Task: estimate the r²SCAN+D3(BJ) result for In₃GaTe₂Se₂ in R3m (+1.2% biaxial strain in the (0001) plane).
Answer: average volume per atom 31.7 Å^3/atom

Task: estimate the PBEsol+D3(BJ) result for K₃Ag₂AuAs₂ in C2/m.
Answer: computed electronic band gap 1.06 eV

Q: What does MACE-MPA-0 (machine-learned potential) give for AuPd₂SnBi in P3m1?
A: The formation energy per atom is -0.05 eV per atom.

Q: What does r2SCAN give for thoreaulite (Ta₂SnO₆) (remark: doubtful)?
A: The conduction-band effective mass is 1.67 mₑ.